Calculated properties

* MoSi₄Ti₂W in Pmm2, point defect Zr(Ti) (next to 6 Si, 2 Ti and 4 W), 1 in 8: DFT-PBEsol energy of substitution 0.51 eV
* RuAl (ruthenium monoaluminide) in R-3m, point defect Ge(Al), under -1.5% of biaxial strain in the (111) plane, 1 in 16: DFT-PBE (remark: doubtful: it includes the strain energy of another functional's geometry) energy of substitution 0.48 eV
* C₄HfTa₃ in Pm-3m, point defect P(C) (next to 2 Hf and 4 Ta), 1 in 16: SevenNet-l3i5 (machine-learned potential) energy of substitution 1.02 eV
* B20 cobalt monosilicide, point defect Zn(Si), 1 in 16: PET-OMat-S+D3(BJ) (machine-learned potential) energy of substitution 1.25 eV
* ordered InSe₀.₇₅S₀.₂₅ in P3m1, point defect Si(In) (site 3 of 4), 1 in 16: PBEsol+D3(BJ) (remark: doubtful: it includes the strain energy of another functional's geometry) energy of substitution 1.24 eV
* potarite (HgPd), point defect Ga(Hg), 1 in 16: SCAN (remark: doubtful: it includes the strain energy of another functional's geometry) energy of substitution -0.54 eV
* GaH₂LiNa in I4mm, point defect Zn(Ga), 1 in 5: rSCAN (remark: doubtful: it includes the strain energy of another functional's geometry) energy of substitution 0.29 eV
* GeSbScTe₄ in R3m, point defect Mg(Sb), 1 in 4: DFT-r2SCAN (remark: doubtful: it includes the strain energy of another functional's geometry) energy of substitution -2.19 eV
* ordered Ge₀.₂Si₀.₈ in Cm, point defect P(Si) (site 6 of 8), 1 in 24: PET-OMAD-S (machine-learned potential) energy of substitution 0.20 eV
* GaNO₄ in I-4, point defect Cd(Ga), 1 in 4: SevenNet-l3i5 (machine-learned potential) energy of substitution 2.60 eV
* BiSbSe₂Te in R3m, point defect Br(Te), 1 in 7: PET-OMat-S+D3(BJ) (machine-learned potential) energy of substitution -0.55 eV
* Al₂GaInN₄ in Pm, point defect Hg(Ga), 1 in 4: DFT-PBEsol energy of substitution 4.54 eV